Q: What does HSE06 on r2SCAN geometries give for an In atom (bonded to 5 O at 2.08 to 2.20 Å) in a-In–Ga–Zn–O with cation ratio In:Ga:Zn = 4:2:3 (quenched sample no. 1, free of defects) (remark: such values missed their lab check, which had only other elements; a learned potential made the glass)?
A: The C_Q (e²qQ/h) of ¹¹⁵In is 121 MHz.

Task: estimate the harmonic transition-state theory on RPBE//rev-vdW-DF2 result for the reaction RhCp(CO)2* → Rh(cyclo[CCHCHCHCH])(CO)2* + H* on Rh(111) precovered with 3.8 NH per nm² (A = 1.57 nm²) (remark: may be too fast, as any rise to the separated fragments isn't counted).
Answer: log10(k1/s⁻¹), forward step, T = 200 °C 3.9, log10(k1/s⁻¹), forward step, T = 300 °C 5.4, log10(k1/s⁻¹), forward step, T = 400 °C 6.6 and log₁₀ of the reaction probability per gas-surface collision at 300 °C, without blocking by the layer -5.0